ωB97X-D3(BJ) run on pre-reaction complex of the gas-phase ligand exchange Sn(CH₃)Cl₃ + Al(CH₃)₃ → Sn(CH₃)₂Cl₂ + Al(CH₃)₂Cl, singlet finished: separation of the aluminum and chlorine atoms between which the reaction forms a bond = 2.56 angstrom, MBO(Al–Cl) for the bond formed during the reaction = 0.31
r²SCAN+rVV10 run on zinc blende Zn0.67Mg0.33O with Sc on 12.5% of the cation sites and compensating vacancies on 6.25% of the cation sites, stress-free, one quasi-random Zn23Mg16Sc6O48 cell finished: cell volume normalised by the number of cation sites = 23.74 Å³
PBEsol (partly with r²SCAN force constants) + T-matrix and Boltzmann transport run on wurtzite InN, substitutional W impurity at the In site (WIn), charge +3, no free-carrier scattering, 1e20 defects/cm³ (remark: the same calculation in r2SCAN missed its lab check on dopants that give free carriers; from a small supercell, whose images affect the defect strongly; the host's gap nearly or wholly closes in this functional) finished: average mass-only phonon-defect scattering rate at 0.5 THz = 0.0081 ns⁻¹, average mass-only phonon-defect scattering rate at 1 THz = 0.15 ns⁻¹, average mass-only phonon-defect scattering rate at 1.5 THz = 1.1 ns⁻¹, average mass-only phonon-defect scattering rate at 2 THz = 6.4 ns⁻¹, average mass-only phonon-defect scattering rate at 3 THz = 18 ns⁻¹, average mass-only phonon-defect scattering rate at 4 THz = 13 ns⁻¹
r2SCAN run on zinc-blende CdTe, H–vacancy defect pair (Hᵢ–V_Cd), in its lowest form at each charge (remark: one charge would lose its carrier to a band; not checked against measurements) finished: (+1/-1) level relative to the valence band maximum = -0.02 eV, pressure dependence of the (+1/-1) level above EV, d(ET − EV)/dP = -85 meV/GPa, d[EC − ε(+1/-1)]/dP = 164 meV/GPa
optB88-vdW//rev-vdW-DF2 run on Co(CH2CHCH2)(CO)3 adsorbed on Co/Si-terminated CoSi(100) precovered with 14.1 Si per nm², 1.56 nm² cell (remark: the same calculation in rev-vdW-DF2 missed its lab check on clean surfaces; the surface itself rearranges) finished: E_ads (negative if bound) = -1.01 eV
r²SCAN+rVV10 run on Ge(111) surface with each topmost Ge atom bonded to one H atom, etch step (*Ge)SiHF2 + HF(g) + H2O(g) → *GeH + H2O(g) + SiHF3(g) (HF breaking the last Si-Ge back bond, with H2O as the proton's relay), 1.25 nm² cell finished: ΔE_ZPE (coadsorption of both molecules, before reaction) = 0.17 eV
PBEsol on r²SCAN geometries run on orthorhombic titanium silicide (TiSi₂) (Fddd), substitutional vanadium impurity at the Si site, rich limits set by the pure elements or spontaneous vacancies, ignoring other compounds (remark: not checked against measurements) finished: V impurity formation energy in the Ti-rich limit, referenced to bulk V = 0.49 eV, V impurity formation energy in the Si-rich limit, referenced to bulk V = 1.49 eV
r2SCAN run on O_i point defect near the interface of a-HfO₂ on a-In₂O₃, 6.8 Å into the amorphous In2O3 from interface 1, bonded to 1 In + 2 O at charge +2, bonded to 4 In at charge -2 (remark: one site in one model; shallow levels aren't counted; the defect moves or rebonds away from this site; its depth differs with its charge) finished: equilibrium charge state for EF = E_VBM of a-In₂O₃ = 2 e, stable charge state at the CBM of amorphous In₂O₃ = 0.00 e
r2SCAN run on hexagonal hafnium boride (HfB₂) (P6/mmm), substitutional Al impurity at the Hf site (AlHf) (remark: not checked against measurements; may not be converged with the cell's size) finished: defect formation energy of dissolved Al, chemical potentials fixed by bulk Al and bulk Hf = 3.62 eV
RPBE run on cubic zinc selenide (ZnSe) (F4̄3m), in tension along [110], other stresses relaxed (remark: not checked against measurements) finished: engineering strain corresponding to the ideal tensile strength = 25 %
HISS run on an O vacancy with added 2 H near the interface of SiO2 on Si0.5Ge0.5(001) strained to Si, 0.3 Å into the Si0.5Ge0.5 from interface 1 (remark: one site in one model; not checked against measurements) finished: Eb relative to 2 free H atoms (positive if bound), at fixed charge q = 0 = 5.19 eV, Eb relative to 2 isolated H atoms (Eb > 0 if bound), EF at the valence band maximum of Si₀.₅Ge₀.₅ = 5.19 eV, binding energy of 2 H atoms with respect to free atoms, positive for bound, Fermi level at the middle of the Si₀.₅Ge₀.₅ band gap = 5.19 eV, dissociation energy into 2 free H atoms, Fermi level at the CBM of Si₀.₅Ge₀.₅ = 5.19 eV
r²SCAN ΔSCF on r²SCAN+rVV10 geometries run on bixbyite (Ia-3) In₂O₃ with a hydroxylated (111) face carrying bridging OH at an areal density of 3.4 nm⁻², C atom (in C4H12NSi; bonded to 3 H and C; one of 2 alike) of the adsorbed product of the step O-H* + SiH2(NEt2)2 → O-SiH2(NEt2)* + HNEt2, coverage 0.56 per nm² (remark: its lab check passed, but had no case like this; the product may have lower forms) finished: C 1s binding energy (referenced to the vacuum level of the adsorbate-free surface, calibrated to one measured line) = 289.07 eV